Calculated properties

SnPt3S8, sheet by DFT-PBEsol => E<sub>vac</sub> − E<sub>VBM</sub> 6.13 eV
Mg<sub>2</sub>HgS<sub>3</sub> (magnesium mercury sulfide) in #43, (010) surface plane, slab thickness = 6.1 Å by DFT-PBEsol => E<sub>vac</sub> − E<sub>VBM</sub> 6.12 eV
BaBi<sub>2</sub>O<sub>6</sub> (barium bismuth oxide) in #70, (010) surface plane, slab thickness = 4.0 Å by hybrid DFT (HSE06) => E<sub>vac</sub> − E<sub>VBM</sub> 7.78 eV
(110) barium zinc oxide surface in #33, slab thickness = 9.6 Å by DFT (r2SCAN) => E<sub>vac</sub> − E<sub>VBM</sub> 2.81 eV
(110) BiCaO<sub>2</sub>I surface in #63, slab thickness = 10.5 Å by hybrid DFT (HSE06) => E<sub>vac</sub> − E<sub>VBM</sub> 6.01 eV
CdS in P42/mnm, (101) surface, 10.7 Å film by BEEF-vdW => E<sub>vac</sub> − E<sub>VBM</sub> 6.24 eV; vs experiment: CdS (P63mc): ionisation energy = 7.21 eV
Fr<sub>2</sub>Se<sub>3</sub> (francium selenide) in #36, (110) surface plane, slab thickness = 19.5 Å by TASK => E<sub>vac</sub> − E<sub>VBM</sub> 3.59 eV
(010) orthorhombic perovskite bismuth indate surface in #33, slab thickness = 5.6 Å by hybrid DFT (HSE06) => E<sub>vac</sub> − E<sub>VBM</sub> 5.98 eV